Simulation summary

BEEF-vdW on rev-vdW-DF2 geometries run on bare Ni(111), ordered monolayer of the thiol C11H25NS (R-SH → RS* + ½ H2, R = 11-aminoundecyl), 5.5 molecules per nm², 2 per cell (remark: not checked against measurements; uncertain by about 0.2 μB) finished: FM slab spin moment difference, coated minus uncoated = -0.3 μB per molecule